Simulation summary

Task: estimate the LAK ΔSCF on r2SCAN geometries result for a Zn atom (with a share of the trapped electrons; neighbours O at 1.96, 2.03 and 2.26 Å; nearest metal Zn at 2.76 Å; 1.49 Å from the defect) at an O vacancy (charge 0; the missing O was bonded to 2 In and 2 Zn; nearest metals Zn at 1.5 Å, Zn at 1.9 Å, In at 1.9 Å, In at 2.4 Å and Ga at 3.5 Å) in non-crystalline InGaZnO$_{4}$ formed by cooling at 270 kelvin per picosecond (remark: not checked against measurements; a learned potential made the glass).
Answer: Zn 2p binding energy relative to the average for zinc in the defect-free film 0.20 eV